r2SCAN predicts that the Au_Pt defect in intermetallic Pt₂NiZn (I4/mmm) (sublattice concentration 1/16) has a density of states within about 0.4 eV of the Fermi energy of 0.548 states/eV per atom, a spin polarization near EF of -51.91 %, a total magnetic moment per cell of 10.54 μB and a largest local spin magnetic moment μ_spin of 1.047 μB. LDA predicts that the Ta_Zr defect (7-fold site) in Zr₃CoSi₃ (zirconium cobalt silicide) (C2/m) (sublattice concentration 1/18) has a density of states within about 0.4 eV of the Fermi energy of 0.556 states/eV per atom. rVV10 gives OsOF₃ (Cmcm) (remark: doubtful) a density of states within about 0.2 eV of the Fermi energy of 0.154 states/eV per atom. r2SCAN predicts that CaNiSi₂ (calcium nickel silicide) (P6₃/mmc) has an a-axis length of 3.857 angstrom, a unit-cell parameter c of 10.69 angstrom, a calculated density of 3.736 g/cm³, a mean nearest-neighbour (NN) spacing of 2.492 angstrom and a minimum atomic pair distance r_min of 2.321 angstrom. HSE06 gives the (110) face of MgLa₂O₄ (magnesium lanthanum oxide) (Cmce) (5.0 Å thick) an EA of 1.1 eV. r2SCAN predicts that YScIn₂N₄ (yttrium scandium indium nitride) (I-4m2) (remark: doubtful) has a hole conductivity effective mass (directional harmonic mean) of 0.818 m_0. r2SCAN gives the (110) surface of LiGaSi (F-43m) (22.6 Å film) a surface formation energy of 1.0 J/m2. v2-sregTM gives ZrCr3Mo3P4 (P-6m2) a magnetization M of 0.3 μB/atom. HSE06 predicts that the Na_Ni defect in L10 PtNi (P4/mmm) (sublattice concentration 1/16) (remark: doubtful: it includes the strain energy of another functional's geometry) has an energy of substitution of 1.1 eV. LDA gives the Ru_In defect (site 1 of 2) in bixbyite In₂O₃ (sublattice concentration 1/16) a total magnetic moment per cell of 1.074 μB and a largest local spin magnetic moment μ_spin of 0.879 μB. HSE06 gives Ga substituting for Cd in CdZn3SeTe3 (R3m) (1 in 4) (remark: doubtful: it includes the strain energy of another functional's geometry) an energy of substitution of 1.3 eV. HSE06 gives the (110) face of Ba₂LuWO₆ (barium lutetium tungsten oxide) (Fm-3m) (11.7 Å thick) a theoretical E_gap of 0.0 eV. OFR2 gives the V_Au (q = 0) defect (site 2 of 5) in intermetallic Au₅Ag (Amm2) (36-atom supercell) a density of states within about 0.4 eV of the Fermi energy of 0.306 states/eV per atom. HSE06 gives the In_Zn defect in intermetallic Ba₂ZnBi₂ (C2/c) (sublattice concentration 1/6) an energy of substitution of 0.6 eV. HSE06 gives the Cd_V defect in CV₂ (P-3m1) (sublattice concentration 1/18) a density of states within about 0.4 eV of the Fermi energy of 0.313 states/eV per atom. r²SCAN+SOC predicts that intermetallic Sc₂RuBi (P4/mmm) has a theoretical E_gap of 0.0 eV. HSE06 gives the (11-20) face of intermetallic YGa₃Al₂ (P-3m1) (9.0 Å thick) (remark: doubtful) a density of states within about 0.2 eV of the Fermi energy of 0.511 states/eV per atom. PET-OMAD-S (machine-learned potential) gives the V_Mo (q = 0) defect (site 4 of 6) in intermetallic ZrTaMo₁₄ (Cmmm) (supercell size: 32 atoms, reference: pure elements) a defect formation enthalpy ΔHf of 3.0 eV. r²SCAN+D3(BJ)-ATM predicts that the (001) face of LaSeO₃F (P2₁/m) (20.1 Å thick) has an EA of 1.2 eV. HSE06 predicts that the (10-10) face of Mo₂PtC (molybdenum platinum carbide) (P-3m1) (10.0 Å thick) has a theoretical E_gap of 0.0 eV. HISS+SOC gives the (101) face of intermetallic Nb₂Co (I4/mcm) (9.6 Å thick) a theoretical E_gap of 0.0 eV. TPSS gives Mo substituting for W (next to 6 S) in NbW3S6Se2 (Imm2) (1 in 6) (remark: doubtful: it includes the strain energy of another functional's geometry) an energy of substitution of -0.2 eV. PBEsol predicts that a neutral Ga vacancy (next to 5 Ga) in SrCuGa6 (P4/mmm) (32-atom cell, from the pure elements) has a defect formation enthalpy ΔHf of 1.0 eV. HSEsol predicts that the (010) face of VNiGe (vanadium nickel germanide) (Pnma) (3.6 Å thick) has a density of states within about 0.2 eV of the Fermi energy of 0.340 states/eV per atom.